DFT results

- transition state of the gas-phase protolysis Ni(CH2CHCH2)Cp + CH3CH(CH3)OH → Ni(CH3CH(CH3)O)Cp + CH3CHCH2, triplet PES: ωB97X-D3(BJ) d(Ni–C) of the breaking bond 2.18 angstrom, Mayer bond index of the breaking Ni···C bond 0.74, d(H–O) of the breaking bond 1.22 angstrom, Mayer bond index of the breaking H···O bond 0.41, forming Ni–O bond length 1.92 angstrom, Mayer bond order of the incipient Ni···O bond 0.51